formula	symmetry	functional	result
AlB2-type yttrium diboride	P6/mmm	r2SCAN meta-GGA	ρph(300 K) along the best-conducting direction (r2SCAN) 14.11 μΩ-cm; maximum-to-minimum directional resistivity ratio from the r²SCAN functional 1.11; electrical resistivity due to phonon scattering at 77 K, calculated with Ziman's formula and the r2SCAN functional 1.00 μΩ-cm; phonon-limited temperature coefficient of resistivity α (r2SCAN, 300 K) 0.48 % per K; τ_Drude (300 K, r2SCAN) 12.4 fs; ħω_p (r²SCAN) 5.21 eV
Rb₃Cl₂	P-3m1	DFT (PBE)	mean atomic volume 47.6 Å^3/atom
AuScO2	P63/mmc	r2SCAN meta-GGA	DOS effective mass of electrons mde 1.11 m0; electron effective mass in the lightest direction 0.34 m0; electron effective mass in the heaviest direction 1.56 m0; energy separation to the next conduction band at the CBM 1.27 eV; hole DOS mass 3.43 m0; smallest principal effective mass of holes 0.51 m0
β-manganese(II) sulfide	F-43m	HSE06 hybrid DFT	calculated Eg^dir 3.34 eV
Cs3Tl5	C2/c	r2SCAN+rVV10	maximum Drude plasma frequency 1.92 eV; ratio of the highest to the intermediate plasma energy ħω_p 2.9
Na₂SnSe₃	Aea2	r2SCAN meta-GGA	calculated band-gap energy 1.83 eV
TaNb₄Sb₂Te₂	C2/m	PBEsol, at 300 K with vibrations	atomic volume at 300 K with phonon contributions (PBEsol) 21.14 Å^3/atom
MgTiRh₂	Fm-3m	linear response in r2SCAN	electron-phonon mass enhancement parameter λ at the r2SCAN level 0.06